Y4N3 (Pm-3m); DFT (PBEsol); V/N: 16.3 Å3/atom
Sn3GeO8 (P-4m2), (110) in-plane biaxial strain of +2%, no out-of-plane cell relaxation; GW (G0W0@r2SCAN); computed band gap Eg: 2.64 eV
PdAgN2 (P63/mmc); MACE-MPA-0 (machine-learned potential); K0: 134 GPa
WC-type MoN (P-6m2), +2.4% shear strain between [11-20] and [0001]; PBEsol+DMFT; largest local d moment surviving at long times in the paramagnet: 0.076 μ_B; largest instantaneous d-shell moment m_inst: 1.697 μ_B; QP mass enhancement: 1.110